Calculations on oxygen incorporated on the arsenic sublattice (O_As) in IrAsTe (P213) (1 in 8) with TASK (remark: doubtful: the moment doesn't fit the electron count, so bands are partly filled on this k-mesh) yield a net spin moment of the cell of 0.853 μB and a largest spin moment on one atom of 0.217 μB.
With r2SCAN+rVV10, we obtain for gold incorporated on the silicon sublattice (Au_Si) in hexagonal CrSi2 (1 in 18) a net spin moment of the cell of 3 μB and a largest spin moment on one atom of 0.910 μB.
Calculations on indium incorporated on the lead sublattice (In_Pb) in K2H6PbO6 (R-3) (1 in 4) with r2SCAN yield a net spin moment of the cell of 1 μB and a largest spin moment on one atom of 0.064 μB.
With r2SCAN, we obtain for a neutral native nitrogen interstitial (N_i) in CoC6N6H3 (P-31m) (32-atom cell) a net spin moment of the cell of 3 μB.
Calculations on bismuth incorporated on the zinc sublattice (Bi_Zn) in wurtzite ZnS (1 in 18) with LDA (remark: doubtful) yield a net spin moment of the cell of 0.250 μB and a largest spin moment on one atom of 0.122 μB.
With MS1, we obtain for bismuth incorporated on the magnesium sublattice (Bi_Mg) in Mg2CuAlSe4 (I-42m) (1 in 8) a net spin moment of the cell of 1 μB and a largest spin moment on one atom of 0.281 μB.
With PBEsol, we obtain for hydrogen incorporated on the oxygen sublattice (H_O) (next to 1 Ti) in K2NiF4-type Sr2TiO4 (1 in 20) (remark: doubtful) a net spin moment of the cell of 0.111 μB and a largest spin moment on one atom of 0.017 μB.
With SCAN, we obtain for Re substituting for Ru (next to 5 As and 1 P) in Ru2As3P (Pm) (1 in 8) a net spin moment of the cell of 1 μB and a largest spin moment on one atom of 0.712 μB.
With r2SCAN, we obtain for chromium incorporated on the manganese sublattice (Cr_Mn) in MnPtSe4 (C2/m) (1 in 6) (remark: not the ground state; doubtful: the moment doesn't fit the electron count, so bands are partly filled on this k-mesh) a net spin moment of the cell of 17.74 μB and a largest spin moment on one atom of 3.450 μB.
Calculations on Os substituting for Fe (next to 3 Co, 7 Fe and 4 Ga) in Fe4CoGa2 (R-3m) (1 in 16) with r2SCAN+rVV10 (remark: doubtful) yield a net spin moment of the cell of 44.06 μB.
With OFR2, we obtain for zinc incorporated on the lithium sublattice (Zn_Li) in trigonal KLiSO4 (1 in 6) a net spin moment of the cell of 1 μB and a largest spin moment on one atom of 0.293 μB.
With r2SCAN+rVV10, we obtain for nitrogen incorporated on the oxygen sublattice (N_O) (3-fold site) in PdTeO3 (P21/m) (1 in 18) a net spin moment of the cell of 1 μB and a largest spin moment on one atom of 0.444 μB.